Calculated properties

crystal & case & functional & remark & Gibbs free energy of reaction at 25 °C with each gas at 1 bar [eV] & Gibbs free energy of reaction at 400 °C with each gas at 1 bar [eV] & Gibbs free energy of reaction at 900 °C with each gas at 1 bar [eV] \\
\hline
Nb2O5 glass & reaction Nb-O + H2 → Nb-H + H-O of one molecule with one Nb-O bond, at one 1.88 Å bond picked for a low transition state and for a low product, with the attacked Nb bonded to 5 O, and the leaving O to 2 Nb at an angle of 99° to the bond & r2SCAN+rVV10 & this method missed its lab check on reaction energies; a learned potential made the glass; other bonds change too; the search is unsure in glasses with a metal; reducing the cations instead may be far more favourable; the attacked bond doesn't fully break & 0.18 & 0.68 & 1.37 \\
PSG with a 1:8 P:Si atomic ratio (modeled as Si32P4O74) & reaction P=O + HCl → P(Cl)-OH of one molecule with one P=O bond, at one 1.45 Å bond picked as typical, with the attacked P bonded to O at 1.45, O at 1.57, O at 1.58 and O at 1.58 Å, and the double bond's O to 1 P & r2SCAN+rVV10 & this method missed its lab check on reaction energies; the glass is a bond-switching model & 1.41 & 2.01 & 2.80 \\
Zr2Al2O7 glass & reaction Al-O + HCl → Al-Cl + H-O of one molecule with one Al-O bond, at one 2.08 Å bond picked as typical, with the attacked Al bonded to 5 O, and the leaving O to 2 Al and 2 Zr at angles of 91°, 94° and 109° to the bond & r2SCAN+rVV10 & this method missed its lab check on reaction energies; a learned potential made the glass; other bonds change too; the search is unsure in glasses with a metal; the molecule falls apart with no barrier & 2.46 & 3.08 & 3.90 \\
amorphous InGaZnO4 & reaction Zn-O + H2 → Zn-H + H-O of one molecule with one Zn-O bond, at one 1.97 Å bond picked for a low transition state, with the attacked Zn bonded to 4 O, and the leaving O to 2 Zn and 2 In at angles of 84°, 113° and 166° to the bond & r2SCAN+rVV10 & this method missed its lab check on reaction energies; a learned potential made the glass; other bonds change too; the search is unsure in glasses with a metal; reducing the cations instead may be far more favourable & 0.75 & 1.26 & 1.94 \\
amorphous HfSiO4 & reaction Si-O + HBr → Si-Br + H-O of one molecule with one Si-O bond, at one 1.61 Å bond picked for a low transition state, with the attacked Si bonded to 4 O, and the leaving O to 1 Si and 1 Hf at an angle of 109° to the bond & r2SCAN+rVV10 & this method missed its lab check on reaction energies; a learned potential made the glass; other bonds change too; the search is unsure in glasses with a metal; the attacked bond doesn't fully break & 0.75 & 1.34 & 2.10 \\
amorphous HfAl2O5 & reaction Hf-O + HCl → Hf-Cl + H-O of one molecule with one Hf-O bond, at one 2.11 Å bond picked as typical, with the attacked Hf bonded to 7 O, and the leaving O to 2 Al and 1 Hf at angles of 100° and 101° to the bond & r2SCAN+rVV10 & this method missed its lab check on reaction energies; a learned potential made the glass; other bonds change too; the search is unsure in glasses with a metal; the molecule falls apart with no barrier; the attacked bond doesn't fully break & 2.42 & 3.03 & 3.83 \\
TiO2 glass & reaction Ti-O + HBr → Ti-Br + H-O of one molecule with one Ti-O bond, at one 1.92 Å bond picked for a low transition state, with the attacked Ti bonded to 5 O, and the leaving O to 3 Ti at angles of 101° and 131° to the bond & r2SCAN+rVV10 & this method missed its lab check on reaction energies; a learned potential made the glass; other bonds change too; the search is unsure in glasses with a metal; the molecule falls apart with no barrier; the attacked bond doesn't fully break & 0.68 & 1.28 & 2.05 \\